Compound, Space group, Case, Method, Remark, Result
AuPb₄Rh, I422, -, DFT (PBEsol), -, density of states within about 0.2 eV of the Fermi level 0.537 states/eV per atom
NbSTe, P6̄m2, "substitutional N on the S site, 1 in every 8 substituted", PET-OMAD-S (machine-learned potential), doubtful: it includes the strain energy of another functional's geometry, substitution energy 1.42 eV